DFT results

With HSE06, as a correction to r2SCAN+rVV10, we obtain for the (0001) face of rhombohedral Sn2O3 (No. 148) an ionization potential from the HSE06 hybrid functional of 5.57 eV and an E_vac − E_CBM (HSE06, most stable face) of 2.35 eV. Calculations on tetragonal Mg4ZnS5 (No. 82) with r²SCAN yield a magnetization M of 0.00 Bohr magnetons per atom. With r²SCAN, we obtain for the (010) face of orthorhombic Na3La2(BO3)3 (No. 38) a γ_surf of 0.89 J/m². With r²SCAN, we obtain for hexagonal Ta2CuGa3 (No. 194) a K0 of 182 GPa. With r2SCANh, we obtain for monoclinic CdZn7Ta8O28 (No. 5) an E_f of -2.50 eV/atom. Calculations on orthorhombic Ca2Ga3 (No. 43) with r²SCAN yield a G-modulus of 34 GPa and a Young's modulus of 83 GPa. With r2SCAN+rVV10, we obtain for monoclinic InAl2N3 (No. 8) an E_f of -1.07 eV/atom. With r2SCAN+rVV10, we obtain for orthorhombic Ba2HfO4 (No. 55) a calculated density of 7.38 g/cc, a ΔE vs. competing phases of 145 meV/atom and a cohesive energy per atom of 6.56 eV/atom. Calculations on trigonal K2Cd3GeP4 (No. 164) with r²SCAN yield an E_f of -0.35 eV/atom. With r2SCAN+rVV10, we obtain for rhombohedral ZrCl (No. 166) a G-modulus of 18 GPa and a Young's modulus of 48 GPa. Calculations on orthorhombic TaNb3C4 (No. 65) with r²SCAN yield an E_f of -0.65 eV/atom. Calculations on Mg on Ga's site in β-Ga2O3 (C2/m) with r2SCAN, against HSE06's band edges yield an acceptor ionisation energy (EA − EV) of 1.28 eV, an ionization energy of the deepest defect level, measured from the nearer band edge of 1.28 eV, a photon energy ħω_max at the maximum of the defect emission band of 1.79 eV and a classical capture barrier of 0.72 eV. With r²SCAN, we obtain for YAgW2O8 (C2/m) a magnetization M of 0.00 Bohr magnetons per atom. Calculations on tetragonal MgHg4Te5 (No. 119) with HSE06 yield a calculated minimum vertical gap between the valence and conduction bands of 0.43 eV. With r2SCAN+rVV10, we obtain for HgSnBi2 (Pmmn) a V/N of 29.1 Å3/atom. With r²SCAN, we obtain for the (0001) face of trigonal SrInReO6 (No. 163) (remark: may be polar) a γ_surf of 1.34 J/m². With r²SCAN, we obtain for orthorhombic La3GaO6 (No. 36) an optical permittivity ε_opt of 4.03, a frequency of the lowest-lying optic mode at the zone centre of 65 1/cm and a highest Γ-point phonon frequency including LO–TO splitting of 641 1/cm. With the study of a defect (r2SCAN, against HSE06's band edges), we obtain for substitutional Ta on the Lu site in orthorhombic Lu2Mo3O12 a defect formation energy E_f (EF at midgap, most favorable chemical potentials) of -0.25 eV. With r²SCAN, we obtain for tetragonal MgTa2Pd9 (No. 139) a magnetization M of 0.00 Bohr magnetons per atom. With DD-r2SCANH with spin-orbit coupling, we obtain for BaZnO2 (P3121) a calculated VBM–CBM gap of 5.04 eV. With r²SCAN, we obtain for hexagonal Zr5AgPb3 (No. 193) a V/N of 22.4 Å3/atom. With BEEF-vdW, on RPBE's structures, we obtain for the (001) surface of Sr2Rh3P3 (Immm) a CO adsorption energy (BEEF-vdW) of -1.34 eV. With r2SCAN+rVV10, we obtain for the (102) face of orthorhombic BeSiAsP (No. 24) an ionization potential (IP) of 5.52 eV. Calculations on Ir7Pt (Fm-3m) with r²SCAN yield a V/N of 14.3 Å3/atom.